compound; space group; case; experiment; functional; remark; result
cadmium mercury chloride Cd2HgCl6; -; neutral cadmium vacancy in a sheet, 27 atoms/cell; -; PBE; -; VBM depth below vacuum 7.85 eV
Sn2Pb2SiGe5; C2; -; -; MACE-MPA-0 (machine-learned potential); -; "shear modulus (VRH average) 16.99 GPa; Young's modulus (Voigt–Reuss–Hill average) 44.62 GPa; Γ-point frequency of the computational cell's topmost phonon branch 261.0 1/cm; energy of mixing ΔE_mix (reference states: Sn2Si3Ge5 and Sn2Pb3Ge5, both in space group C2) 8.186 meV atom⁻¹"
tetragonal intermetallic AuTl2(101) surface; I4/mcm, #140; thickness t = 11.4 Å; -; optB88-vdW; doubtful: it includes the strain energy of another functional's geometry; surface energy γ 0.53 J m-2
triclinic NNbPTa; P1, #1; -; -; HSE06; doubtful: it includes the strain energy of another functional's geometry; energy of mixing ΔE_mix (reference states: TaNbP2 and TaNbN2, both in space group Imm2) 377.2 meV atom⁻¹
In3GaO6; R3; neutral Ga vacancy, 40-atom cell; -; WC; -; "total spin magnetic moment of the cell 3 μ_B; maximum atom-resolved spin moment 0.389 μ_B"
cubic barium metatitanate; Pm-3m, #221; titanium-site niobium, substitution level 1/8; undoped BaTiO3 (Pm-3m): band gap = 3.41 eV (thermal gap from high-temperature equilibrium conductivity (above 600 C), conductivity minimum vs PO2); LDA; -; "computed largest energy gap near the Fermi level 1.846 eV; computed HOMO-LUMO gap 0.000 eV"
tetragonal hafnium nickel silicide HfNi2Si2(100) surface; I4/mmm, #139; thickness t = 7.4 Å; -; WC; doubtful: it includes the strain energy of another functional's geometry; surface energy γ 2.62 J m-2
monoclinic As5B2Ga3; Cm, #8; neutral boron self-interstitial, relative to the pure elements, supercell of 30 atoms; -; PBEsol; -; formation energy E_f 2.52 eV
In2SeS; -; Sb substituting for Se in a sheet, 25% Sb; -; PBE; doubtful; work function Φ 5.28 eV
hexagonal C2SiTi(11-20) surface; P63mc, #186; thickness t = 6.3 Å; -; PBEsol; -; computed direct band gap 0.860 eV
rhombohedral Sb2Se2Te; R3m, #160; atomically thin sheet, 3-layer stack; -; HSE06; doubtful; EA 4.13 eV
TlGa3Ge4Te4; Cm; sheet, 1 layer; -; revPBE+D3(BJ); doubtful; EA 4.26 eV
PbCl2-type calcium difluoride; -; -; CaF2 (Fm-3m): formation enthalpy = -1215 kJ/mol (298.15 K); PBE; -; formation energy from the elements -3.88 eV/atom
rhombohedral As2PbSi; R3m, #160; atomically thin sheet, 1 ML; -; PBE; doubtful; VBM depth below vacuum 3.76 eV
monoclinic CCr2NNb2(010) surface; P21/m, #11; thickness t = 7.6 Å; -; PBEsol; doubtful; "density of electronic states g(E) within roughly 0.2 eV on either side of the Fermi level 0.684 states/eV per atom; spin polarization around the Fermi energy 8.36 %; maximum atom-resolved spin moment 1.323 μ_B"
tetragonal GePb2(100) surface; I-4m2, #119; thickness t = 9.3 Å; -; PBE; -; "mean NN distance 2.883 Å; film thickness (nucleus to nucleus) 6.359 Å; shortest nearest-neighbor distance 2.496 Å"
monoclinic ordered Hf0.5Ti0.5O2(010) surface; P21/m, #11; thickness t = 7.3 Å; -; SCAN; doubtful: the cells may differ in a second way, such as a distortion that only some of them made, so their differences needn't come from the stated change; VBM depth below vacuum 7.76 eV
orthorhombic CGeSi2(100) surface; Pmn21, #31; thickness t = 8.2 Å; -; PBEsol; -; EA 4.64 eV
monoclinic intermetallic La2PtAuAl6; Cm, #8; -; -; PBEsol; -; mean atomic volume 20.2 Å^3/atom
tetragonal titanium(IV) oxide; I4/m, #87; titanium-site hafnium, substitution level 1/12; undoped TiO2 (phase not stated): band gap = 3.2 eV (bulk); HSE06; -; "computed largest energy gap near the Fermi level 3.164 eV; computed HOMO-LUMO gap 3.164 eV"
trigonal hafnium niobium aluminum carbide HfNbAlC; P-3m1, #164; carbon-site phosphorus (next to 6 Nb), substitution level 1/8; -; PBEsol; -; density of electronic states g(E) within roughly 0.4 eV on either side of the Fermi level 0.382 states/eV per atom
trigonal AlGaNP; P3m1, #156; neutral nitrogen self-interstitial, 36 atoms/cell; -; PBE; -; "total spin magnetic moment of the cell 0.981 μ_B; maximum atom-resolved spin moment 0.694 μ_B"
orthorhombic intermetallic Fe3Ni; Cmmm, #65; -; -; WC; -; computed electronic band gap 0.00 eV
GeSiO4; P-421m; (100) surface, 8.7 Å film; -; HSE06@PBE; -; computed electronic band gap 4.60 eV
cubic intermetallic Ti6AgAu; Fm-3m, #225; neutral silver vacancy, relative to the pure elements, supercell of 32 atoms; -; PET-OMat-S (machine-learned potential); -; formation energy E_f 2.11 eV
monoclinic ordered W0.5Mo0.5O3; Pm, #6; atomically thin sheet, 1 ML; -; optB88-vdW; doubtful: it includes the strain energy of another functional's geometry; formation energy from the elements -2.18 eV/atom
rock-salt CsCl; Fm-3m; (001) surface, 10.4 Å film; -; WC; doubtful: it includes the strain energy of another functional's geometry; surface energy γ 0.09 J m-2
Mo2Si3C5; R3m; -; -; PBE; -; density of electronic states g(E) within roughly 0.4 eV on either side of the Fermi level 0.351 states/eV per atom
rhombohedral CNZr2; R-3m, #166; -; -; PBEsol; -; "cell parameter a 3.262 Å; c 15.99 Å"
L12 Fe3Ga(111) surface; -; thickness t = 8.4 Å; -; PBE; doubtful; spin polarization around the Fermi energy -60.92 %
orthorhombic Al3Ga3P4Sb2; Pmm2, #25; antimony-site tellurium (next to 4 Ga), substitution level 1/4; -; PBE; doubtful: it includes the strain energy of another functional's geometry; substitution energy E_sub 0.47 eV
trigonal Hf3SSe5; P3m1, #156; -; -; PBE; -; "computed largest energy gap near the Fermi level 0.364 eV; computed HOMO-LUMO gap 0.364 eV"